Calculated properties

| Compound | System | Theory | Remark | ¹⁷O NMR quadrupolar coupling parameter C_Q [MHz] | Electric-field-gradient (EFG) asymmetry η |
|---|---|---|---|---|---|
| amorphous InGaZnO4 (cooled at 270 K/ps) | O atom (bonded to 1 In, 2 Ga and 1 Zn at 1.87 to 2.23 Å), defect-free, quenched sample 5 | r²SCAN | such values missed their lab check; a learned potential made the glass | 2.90 | 0.73 |